DFT results

When NbCr2B4 (Immm) is calculated with MACE-MPA-0 (machine-learned potential), the B_0 is 300 GPa. We ran PBEsol on Ti2Al3 (I4/mmm) and found that its B_0 is 111 GPa. When AuGa (Pnma) is calculated with PET-MAD-S 1.6 (machine-learned potential), the B_0 is 93 GPa. When Fr3HI2 (P-3m1) is calculated with PBEsol, the B_0 is 9 GPa.